{"compound": "tetragonal N3TaW2", "space_group": "P4/mmm, No. 123", "method": "MACE-MPA-0 (machine-learned potential)", "stiffness matrix element C44 [GPa]": 47.44, "Poisson's ratio from the Hill-averaged bulk and shear moduli": 0.363, "longitudinal sound speed in the polycrystalline material [km/s]": 5.142, "speed of sound (shear waves, polycrystal) [km/s]": 2.383, "Debye temperature from elastic constants [K]": 347.7}
{"compound": "tetragonal GaNi2Sc3", "space_group": "P4/mmm, No. 123", "method": "PET-OMat-S (machine-learned potential)", "stiffness matrix element C44 [GPa]": 53.16, "Poisson's ratio from the Hill-averaged bulk and shear moduli": 0.296, "longitudinal sound speed in the polycrystalline material [km/s]": 5.431, "speed of sound (shear waves, polycrystal) [km/s]": 2.923, "Debye temperature from elastic constants [K]": 378.5}
{"compound": "LaPt4Zn", "space_group": "P-6m2", "method": "PET-MAD-S 1.6 (machine-learned potential)", "stiffness matrix element C44 [GPa]": 36.45, "Poisson's ratio from the Hill-averaged bulk and shear moduli": 0.354, "longitudinal sound speed in the polycrystalline material [km/s]": 4.011, "speed of sound (shear waves, polycrystal) [km/s]": 1.907, "Debye temperature from elastic constants [K]": 241.6}
{"compound": "tetragonal As3Mg4Rb", "space_group": "P4/mmm, No. 123", "method": "PET-OMat-S (machine-learned potential)", "stiffness matrix element C44 [GPa]": 5.86, "Poisson's ratio from the Hill-averaged bulk and shear moduli": 0.245}
{"compound": "trigonal Ba2O9SrTi3", "space_group": "P3m1, No. 156", "method": "MACE-MPA-0 (machine-learned potential)", "stiffness matrix element C44 [GPa]": 38.60, "Poisson's ratio from the Hill-averaged bulk and shear moduli": 0.292, "longitudinal sound speed in the polycrystalline material [km/s]": 5.789, "speed of sound (shear waves, polycrystal) [km/s]": 3.137, "Debye temperature from elastic constants [K]": 442.1}
{"compound": "NiCuAl2", "space_group": "R3m", "method": "PET-OMat-S (machine-learned potential)", "stiffness matrix element C44 [GPa]": 57.74, "Poisson's ratio from the Hill-averaged bulk and shear moduli": 0.306, "longitudinal sound speed in the polycrystalline material [km/s]": 5.885, "speed of sound (shear waves, polycrystal) [km/s]": 3.108, "Debye temperature from elastic constants [K]": 439.6}
{"compound": "Ag3Cu2In", "space_group": "P-6m2", "method": "PET-OMat-S (machine-learned potential)", "stiffness matrix element C44 [GPa]": 32.01, "Poisson's ratio from the Hill-averaged bulk and shear moduli": 0.356, "longitudinal sound speed in the polycrystalline material [km/s]": 3.632, "speed of sound (shear waves, polycrystal) [km/s]": 1.716, "Debye temperature from elastic constants [K]": 223.8}
{"compound": "tetragonal Ga3MoNbTi3", "space_group": "P4mm, No. 99", "method": "SevenNet-l3i5 (machine-learned potential)", "remark": "doubtful: it relaxed to a cell whose proportions differ from the given one's by over 8%", "stiffness matrix element C44 [GPa]": 52.50, "Poisson's ratio from the Hill-averaged bulk and shear moduli": 0.384, "longitudinal sound speed in the polycrystalline material [km/s]": 5.135, "speed of sound (shear waves, polycrystal) [km/s]": 2.226, "Debye temperature from elastic constants [K]": 295.5}